DFT results

Within DFT (r2SCAN), missing O atom near the interface of amorphous HfO2 with amorphous InGa3Zn2O8 (1.4 Å into the amorphous InGa3Zn2O8 from interface 1, total charge +2, reaction: H in the O vacancy + H on a nearby anion → the vacancy + H2) (remark: one path at one site in one model; not checked against measurements) is found to have a forward activation energy of 0.74 eV, a reverse reaction barrier of 0.73 eV and an EFS − EIS of 0.01 eV.
Within B2GP-PLYP-D3(BJ)//ωB97X-D3(BJ), the gas-phase dissociative electron attachment e⁻ + HMe-amd → CH3NC(CH3)NH + CH3⁻ (parent molecule: N,N'-dimethylacetamidine) (remark: not checked against measurements) is found to have an Eth (thermochemical, 0 K) of 3.41 eV.
the first intermediate in the aqueous cleavage of the Si-Ge bond of SiH(GeH3)2-GeH3 (a cluster model of SiGe) by water (3 further explicit waters, in pure water, associative path; at this point: adduct) was studied in ωB97M-V/SMD//B3LYP-D4, where its Si-Ge WBO (bond to leaving group) equals 0.64, its IAO charge on the central Si atom equals 0.51 e, its IAO charge on the leaving Ge equals -0.07 e and its Si-O Wiberg bond order (new bond) equals 0.41.
Within HSE06-D3(BJ)//r²SCAN+rVV10 with a ωB97M-V cluster correction, the etch step (*Ge)(*GeH)(*Si)SiH + HF(g) → (*GeH)(*Si)SiHF + *GeH (HF breaking the Si-Ge back bond) on hydrogen-passivated Si0.5Ge0.5(100)-2×1 surface with a single H bonded to every dimer atom (at the Si that starts bonded to H at 1.49, Si at 2.36, Ge at 2.40 and Ge at 2.45 Å, whose 2.40 Å bond breaks, 1.22 nm² cell) (remark: r2SCAN+rVV10 missed its lab check on barriers; one random arrangement of the alloy) is found to have an activation energy from the adsorbed state of 1.73 eV, a ΔETS vs. isolated reactants of 1.53 eV and a reverse barrier height of 1.92 eV.
Within r²SCAN+rVV10, the etch step (*Si)SiF3 + HCl(g) → *SiH + SiClF3(g) (HCl breaking the last Si-Si back bond; once the site has reacted with 2 F2) on Si(100)-(2×1), with one F on each dimer atom (1.18 nm² cell) (remark: may include the relief of strain in an etched pit) is found to have a zero-point energy correction to the reaction energy from separated reactants to separated products of 0.05 eV.
P42/nmc tetragonal HfO2, Al on 6.25% of cation sites, compensating O vacancies on 1.56% of O sites (clamped to the polar phase's (111) plane at -2% biaxial strain, in its own lowest orientation, one quasi-random Hf30Al2O63 cell) was studied in DFT (LDA) (remark: the same calculation in r2SCAN+rVV10 missed its lab check; the tetragonal cell is distorted, and is tetragonal only on average), where its average low-frequency dielectric constant at constant strain equals 25.4, its static relative permittivity perpendicular to the film plane, strain held fixed, 4-fold axis inclined about 55° to the normal equals 27.3, its ε_min^S (static, smallest principal value) equals 19.2, its middle eigenvalue of the static dielectric tensor at fixed strain equals 25.7 and its largest principal static εr at constant strain equals 31.3.
Within ωB97M-V//r²SCAN+rVV10, the reaction C4H7O2* + H* → C3H8 + CO2* at a full inhibitor layer of butanoic acid (bound by nPrCOOH + OH* → C4H7O2* + H2O; 4.5 per nm²) on amorphous Al2O3 surface with an OH density of 7.2 nm⁻² (1.11 nm² cell) (remark: r2SCAN+rVV10 missed its lab check on layers' densities and losses; one patch of a glass that a learned potential made; the slab has a lower form) is found to have an energy barrier of 2.90 eV.
Within RPBE-D3//r²SCAN+rVV10, MoF6 adsorbed on amorphous InGaZnO4 with 6.9 OH per nm² (coverage 0.86 per nm², intact) (remark: not checked against measurements; one small patch, and a learned potential made the glass; the surface is metastable, as it has a lower form; at best metastable, as a reacted form is lower in r2SCAN+rVV10; a bond of the surface opens) is found to have an E_slab+ads − E_slab − E_ads,free of -1.56 eV.
Within hybrid DFT (HSE06), Ta at the W position in 2H-tungsten disulfide (remark: spin-orbit coupling matters here, and is left out; may be too deep; less sure for a partly filled d or f shell; this method missed its lab check) is found to have a (0/1-) level relative to the valence band maximum of 0.13 eV and a (0/1-) level's depth below the conduction band minimum of 1.46 eV.
Within ωB97M-V//ωB97X-D3(BJ), gaseous SnH2(OH) (name: dihydrido(hydroxo)tin) (remark: not checked against measurements) is found to have a vertical ionization energy of 8.39 eV, an adiabatic ionization potential of 7.45 eV, an electron affinity at the fixed neutral geometry of 1.38 eV, an adiabatic EA of 2.06 eV and a VDE of the anion of 2.67 eV.
gas-phase cleavage of InH2(NH2)⁺ into InH2 and NH2 with charge retention on NH2 was studied in ωB97M-V//ωB97X-D3(BJ) (remark: not checked against measurements), where its D(0 K) equals 5.82 eV.
Within PBEsol + Landauer transport, the P-doped (11-21)[1-100] symmetric tilt grain boundary in hcp Ru (substituting for Ru, 4.77 solute atoms per nm²) (remark: the same calculation in r2SCAN missed its lab check on pure metals' clean boundaries; the solute changed the boundary's structure; may not be converged) is found to have a change in specific resistance relative to the clean grain boundary of 0.41 fΩ m², a specific resistance of 0.808 fΩ m², a mean electron reflection probability of 55.8 % and a ballistic Landauer conductance per unit area of 0.6911 ×10¹⁵ S/m².
acac adsorbed on Al-terminated RuAl(100) (acac: acetylacetonate) was studied in rev-vdW-DF2, where its nearest-neighbour O_ads–Al_surf distance equals 1.77 Å, its nearest-neighbour C_ads–Al_surf distance equals 2.10 Å, its longest C-C bond length in the adsorbate equals 1.53 Å and its r_max(C–O), adsorbate-internal bonds equals 1.43 Å.
Within ωB97M-V//ωB97X-D3(BJ), the gas-phase dissociation SnMe3(OH)⁻ → SnMe3 + OH⁻ (remark: not checked against measurements; the ion is at best metastable) is found to have a D(0 K) of 1.97 eV.
Within rev-vdW-DF2//r²SCAN+rVV10, the reaction SiMe2(C2H4CF3)(NMe2) → C7H15F3NSi* + H* (by C-H scission; SiMe2(C2H4CF3)(NMe2) = (dimethylamino)dimethyl(3,3,3-trifluoropropyl)silane) on Mo(110) (clean surface) (1.12 nm² cell) (remark: not checked against measurements) is found to have a ΔE, separated reactants → adsorbed products of -2.00 eV.
the gas-phase dissociation ZnCl(StBu) → ZnCl + StBu was studied in PBE0-D3(BJ)//ωB97X-D3(BJ) (remark: not checked against measurements), where its dissociation energy at 0 K equals 3.32 eV.
gaseous AlMe(OH2) (name: aqua(methyl)aluminium) was studied in binary-encounter-Bethe (BEB) theory on Hartree-Fock orbitals with an ωB97M-V threshold (remark: not checked against measurements), where its electron-impact total ionization cross section (TICS) at 8 eV equals 0.640 Å², its electron-impact total ionization cross section (TICS) at 10 eV equals 1.69 Å², its electron-impact total ionization cross section (TICS) at 12 eV equals 2.54 Å², its electron-impact total ionization cross section (TICS) at 15 eV equals 3.83 Å², its electron-impact total ionization cross section (TICS) at 20 eV equals 5.83 Å² and its electron-impact total ionization cross section (TICS) at 30 eV equals 8.25 Å².
Within DFT (r2SCAN), a Zn atom (bonded to 4 O; to 5 O without the defect; 2.37 Å from the defect) at an O vacancy (charge 0; the missing O was bonded to 1 In, 1 Ga and 1 Zn; nearest metals Ga at 1.4 Å, In at 1.8 Å, Zn at 2.4 Å, Zn at 3.2 Å and Zn at 3.3 Å) in a-In–Ga–Zn–O with cation ratio In:Ga:Zn = 1:1:2 (remark: not checked against measurements; a learned potential made the glass; with the core hole its sign may differ) is found to have an initial-state Zn 1s core-level binding energy shift relative to the Zn average in the defect-free film of 0.26 eV and a change in the atom's initial-state Zn 1s binding energy on introducing the defect of 0.39 eV.
the reaction Ni(acac)2(g) + AlI3(g) + 5/2 H2(g) → NiAl(s) + 2 CH3CCC(CH3)O(g) + 2 H2O(g) + 3 HI(g) (acac: acetylacetonate) was studied in ωB97M(2) with measured sublimation enthalpies and rev-vdW-DF2's formation energy of the solid (remark: the same calculation in ωB97M-V missed its lab check), where its heat of reaction at 298 K (ΔH) equals 5.37 eV.
Within transition-state theory on r²SCAN+rVV10, the reaction [C2H3O2]* + Ru(acac)3 → acac* + [C2H3O2]Ru(acac)2 (Ru(acac)3 = tris(acetylacetonato)ruthenium) at a full inhibitor layer of acetic acid (bound by AcOH + NH2* → C2H3O2* + NH3; 4.3 per nm²), less one molecule per cell, on amorphous Si3N4 with surface densities of 4.3 NH2 and 4.3 NH per nm² (1.16 nm² cell, gas at 10 Pa) (remark: not checked against measurements; its edge-sharing tetrahedra may be unusually reactive; one patch of a glass that a learned potential made; the slab has a lower form; with estimated vibrations) is found to have a log10 of the frequency factor for reaction of the adsorbed molecule in s⁻¹ at 250 °C of 11.6 and a log10[k(250 °C)/s⁻¹] for the adsorbed precursor state reacting of -21.9.
Within DFT (r2SCAN), the tetragonal P42/nmc phase of Hf0.5Zr0.5O2 with Y on 6.25% of the cation sublattice, 1.56% of O sites vacant for charge compensation and a further 3.12% vacant without compensation (stress-free, one quasi-random Hf15Zr15Y2O61 cell) (remark: not checked against measurements) is found to have a short lattice constant of the pseudocubic cell of 5.091 Å, an intermediate pseudocubic lattice parameter of 5.094 Å and a longest pseudocubic lattice parameter of 5.183 Å.
Within hybrid DFT (HSE06), CaAuCd [Pnma, orthorhombic] (r2SCAN structure, axes b < a < c) is found to have a ballistic conductance per unit area across the (111) plane of 0.490 ×10¹⁵ S/m².
Within r²SCAN ΔSCF on r²SCAN+rVV10 geometries, a C atom (bonded to H, 2 C and Ru; one of 5 alike) of intact adsorbed (2,4-dimethylpentadienyl)(ethylcyclopentadienyl)ruthenium on dried amorphous SiO2 surface with strained, exposed Si and a free OH density of 1.4 nm⁻² (coverage 0.69 per nm²) (remark: not checked against measurements; one small patch, and a learned potential made the glass; the surface is metastable, as it has a lower form) is found to have a core-level C 1s binding-energy shift (relative to C bonded to H, 2 C and Ru in gaseous Ru(EtCp)(dmpd), 1.42, 1.43 and 2.20 Å from its heavy neighbours) of 1.99 eV, an initial-state part of the C 1s shift (relative to C bonded to H, 2 C and Ru in gaseous Ru(EtCp)(dmpd), 1.42, 1.43 and 2.20 Å from its heavy neighbours) of 2.50 eV and a final-state (screening) part of the C 1s shift (relative to C bonded to H, 2 C and Ru in gaseous Ru(EtCp)(dmpd), 1.42, 1.43 and 2.20 Å from its heavy neighbours) of -0.51 eV.
Within DFT (r2SCAN), missing O atom near the interface of amorphous Al2O3 with amorphous SiO2 (5.4 Å into the amorphous Al2O3 from interface 2, at a site bonded to 2 Al) (remark: one site in one model; a metastable level in HSE06; the same calculation in HSE06 missed its lab check) is found to have a thermodynamic charge-state transition energy (+1/0) measured from the valence band top of amorphous Al2O3 of 2.76 eV.
An O atom (bonded to 2 In and 1 Ga; 3.81 Å from the defect) at an O vacancy holding one H (charge +1; as H on metal; the missing O was bonded to 1 In and 2 Ga; nearest metals Ga at 1.9 Å, Ga at 1.9 Å, In at 2.7 Å, Zn at 3.4 Å and In at 3.5 Å) in amorphous In-Ga-Zn oxide (In:Ga:Zn = 1:3:2) was studied in DFT (r2SCAN) (remark: such values missed their lab check; a learned potential made the glass), where its electric quadrupole coupling constant C_Q of the O-17 nucleus equals 5.89 MHz and its η (EFG) equals 0.36.
the loss of one H atom from adsorbed SiH3F to the Ir(211) surface, leaving SiH2F* and H* was studied in harmonic transition-state theory on RPBE//rev-vdW-DF2 (remark: a pose with a barely broken bond is lower; it probably has a faster way to split; no saddle was found on the path), where its 300 °C reverse rate constant per site at unit coverages, log10(k/s⁻¹) equals -1.7.
An O atom (bonded to 3 Al at 1.78 to 1.95 Å and 1 Zn at 2.01 Å; 1.1 Å into the amorphous Al2O3 from the interface) in a stack of amorphous Al2O3/amorphous InGa3Zn2O8 heterostructure was studied in hybrid DFT (HSE06) (remark: one small model of the interface), where its ground-state intrinsic atomic orbital charge q_IAO of O equals -0.97 e.
Tetrakis(tert-butoxo)hafnium adsorbed on a full inhibitor layer of trimethoxy(propyl)silane (bound by Si(nPr)(OMe)3 → SiC5H13O2* + CH2O* + ½ H2; 2.0 per nm²) on W(110) (clean surface) (1.48 nm² cell, gas at 10 Pa) was studied in transition-state theory on optB88-vdW//r²SCAN+rVV10 (remark: not checked against measurements; with estimated vibrations), where its log10(equilibrium coverage) of the molecularly adsorbed species at 250 °C, as a fraction of sites and with reactions neglected equals -4.3.
Pb-doped antipolar orthorhombic Pbca HfO2 with 6.25% Pb on the cation sites and 3.12% charge-compensating O vacancies on the O sites (stress-free, one quasi-random Hf30Pb2O62 cell) was studied in DFT (PBEsol) (remark: not checked against measurements), where its short lattice constant of the pseudocubic cell equals 4.978 Å, its intermediate pseudocubic lattice parameter equals 5.088 Å and its longest pseudocubic lattice parameter equals 5.244 Å.
A Cl atom (in Cl5Si2; bonded to Si, and to Hf of the surface; one of 2 alike) of the adsorbed product of the step O-H* + Si2Cl6 → O-Si(SiCl3)Cl2* + HCl (SiCl3 = trichlorosilyl) on hydroxyl-covered monoclinic HfO2(-111) with OH densities of 2.3 nm⁻² (terminal) and 2.3 nm⁻² (bridging) (coverage 0.76 per nm²) was studied in r²SCAN+rVV10 (remark: the product may have lower forms), where its bonded Cl–Si distance equals 2.22 Å, its Cl–Hf bond length to the surface equals 2.70 Å and its vertical distance above the highest heavy atom of the adsorbate-free surface equals 0.8 Å.
an adlayer of NO on Si-terminated Mo3Si(110) (1.35 nm² cell) was studied in rev-vdW-DF2, where its work function at a coverage of 0.7 per nm² equals 4.92 eV, its average QTAIM (Bader) charge per adsorbate at 0.7 nm⁻² equals -0.48 e, its work function at a coverage of 3.0 per nm² equals 5.34 eV, its average QTAIM (Bader) charge per adsorbate at 3.0 nm⁻² equals -0.45 e, its work function at a coverage of 5.9 per nm² equals 5.60 eV and its average QTAIM (Bader) charge per adsorbate at 5.9 nm⁻² equals -0.44 e.
Within r²SCAN ΔSCF on HSE06 geometries, a Hf atom (bonded to 4 O at 2.03 to 2.25 Å and 1 N at 2.21 Å; 1.1 Å into the amorphous HfO2 from the interface at the N face (000-1) of GaN) in a stack of HfO2/GaN(0001) (remark: atoms' shifts narrowly missed their lab check; one small model of the interface; the frozen core made Hf's shifts 21% too large in test molecules) is found to have a core-level shift (CLS) of Hf 4f from its mean binding energy at interior sites of the amorphous HfO2 of 0.37 eV.